DFT results

1. C24H27N3O8SZn in P1: r2SCAN+rVV10 elastic constant (C45) 0.6 GPa, elastic constant (C46) 1.5 GPa, elastic constant (C56) 1.7 GPa
2. GaFeMn in I4mm: DFT (r2SCAN) resistivity times mean free path along worst axis 12.2 ×10⁻¹⁶ Ω m², spin polarisation of current 87 %
3. SnRu2Mg in Fm-3m: DFT (r2SCAN) electrons per atom (filled shells, Ru 4d) 7.8, band centre from the Fermi level (filled shells, Ru 4d) -1.69 eV, electrons per atom (filled shells, Sn 5s) 1.3, band centre from the Fermi level (filled shells, Sn 5s) -8.19 eV, electrons per atom (filled shells, Sn 5p) 2.8, band centre from the Fermi level (filled shells, Sn 5p) -3.67 eV
4. PtFe3As8 in P2/m: DFT (r2SCAN) elastic constant (C46) -6.8 GPa
5. BaMoF5 in P212121: hybrid DFT (HSE06) calculated band gap 4.02 eV
6. Sr2HoNbO6 in P21/c: DFT (r2SCAN) electron effective mass 1.00 m_e
7. Zn4CuCa2Si3 in P-4m2: DFT (r2SCAN) electrons per atom (filled shells, Cu 3d) 9.8, band centre from the Fermi level (filled shells, Cu 3d) -3.00 eV, electrons per atom (filled shells, Zn 3d) 9.9, band centre from the Fermi level (filled shells, Zn 3d) -7.79 eV, electrons per atom (filled shells, Si 3p) 4.1, band centre from the Fermi level (filled shells, Si 3p) -3.03 eV
8. CaSc2PaS6 in R3: DFT (r2SCAN) site moments (Pa) 0.91 μB
9. C8H16Cl2O2Pt in C2/c: r2SCAN+rVV10 electron mass (along b) 7.3 m_e, electron mass (at 26° from the normal to the ab plane) 22 m_e
10. Ag3PdSc10 in P63/mmc: DFT (r2SCAN) resistivity times mean free path along worst axis 127 ×10⁻¹⁶ Ω m²
11. AlZn2Y3 in P4/mmm: DFT (r2SCAN) plasma frequency 3.49 eV, rms Fermi velocity 3.86 ×10⁵ m/s, resistivity times mean free path 17.5 ×10⁻¹⁶ Ω m², lowest plasma frequency 3.34 eV, highest plasma frequency 3.57 eV, resistivity times mean free path along best axis 16.0 ×10⁻¹⁶ Ω m²
12. Sn2OCN2 in Pccn: r2SCAN shifted to the HSE06 gap calculated onset above band gap 0.37 eV, onset of direct absorption at 10 per μm 2.99 eV, direct absorption at 589 nm 0.00 per μm, efficiency of an ideal solar cell 0.5 μm thick by direct absorption 12.0 %
13. Cr2CuBa2F14 in C2/c: r2SCAN+U nearest neighbours (Cr–F) 1.76 Å, nearest neighbours (Cu–F) 1.84 Å, nearest neighbours (Ba–F) 2.64 Å
14. santite (KB5O6(OH)4·2H2O): r2SCAN+rVV10 elastic constant (C11) 82.7 GPa, elastic constant (C12) 7.2 GPa, elastic constant (C13) 8.9 GPa, elastic constant (C22) 46.8 GPa, elastic constant (C23) 32.2 GPa, elastic constant (C33) 34.6 GPa
15. SrAg2Se2 in R-3m: DFT (r2SCAN) gap slope with pressure 7.8 meV/GPa, calculated gap slope with log volume -0.40 eV, calculated least direct gap slope with log volume -0.40 eV, hydrostatic bulk modulus 51.6 GPa
16. SnAu2Lu2 in P42/mnm: DFT (r2SCAN) interband ε2 (0.5 eV) 70, interband ε2 (0.75 eV) 55, interband ε2 (1 eV) 54, interband ε2 (1.25 eV) 37, interband ε2 (1.5 eV) 30, interband ε2 (2 eV) 24
17. HfPd2Si2 in I4/mmm: DFT (r2SCAN) quadrupole coupling size (Pd) 34.0 MHz, highest NQR line (Pd) 10.2 MHz, field gradient Vzz (Si) -0.43 ×10²¹ V/m², field gradient's asymmetry (Si) 0.00
18. VNiTaS4 in Imma: DFT (r2SCAN) quadrupole coupling size (Ta) 756 MHz, highest NQR line (Ta) 162 MHz, field gradient Vzz (V) 3.72 ×10²¹ V/m², field gradient's asymmetry (V) 0.46, quadrupole coupling size (V) 4.68 MHz, highest NQR line (V) 0.980 MHz
19. Sn2Pt2Y in P4/nmm: DFT (r2SCAN) volume 21.8 Å³/atom
20. SnZnCu4La2 in P-3m1: DFT (r2SCAN) width of hyperbolic range 0.00 eV, mean interband ε2 from 800 to 2500 nm 33
21. IrRu2V in Ama2: DFT (r2SCAN) magnetisation 0.073 T, spin polarisation at Fermi level -2 %
22. IrRhCoTi in Pmmm: DFT (r2SCAN) (remark: metallic, and in good metals electrons carry most of the heat) bulk over shear modulus 2.00, longitudinal sound speed 5.64 km/s, transverse sound speed 3.09 km/s, mean sound speed 3.44 km/s, Debye temperature 431 K, minimum lattice thermal conductivity 1.2 W/(m K)
23. Cu2Sc5Sb in I4/mcm: DFT (r2SCAN) states at Fermi level with spin-orbit coupling 1.03 per eV per atom
24. InRh2La2 in Immm: DFT (r2SCAN) permittivity at 633 nm (ε1) 3.4, permittivity at 633 nm (ε2) 17